DFT results

## the reaction Ru(tmm)(CO)3* → Ru(CO)3* + tmm* on Ru(10-15) precovered with 8.9 CO per nm², 1.69 nm² cell, tmm: trimethylenemethane
rev-vdW-DF2 results
remark: the saddle has no imaginary mode on a rigid slab
length of the breaking Ru-C bond in the transition state: 3.40 Å
net adsorbate charge at the transition state from Bader analysis: -0.57 e
ZPE correction to E_a,fwd: -0.04 eV